Simulation summary

When Cl_S in ordered MgTe0.5S0.5 (P3m1, #156) (under the most favorable growth conditions for the defect) is calculated with r2SCAN+rVV10 with HSE06 band edges (remark: further charges may be stable), the energy of formation for net charge +1 with the electron chemical potential at the VBM is -1.11 eV.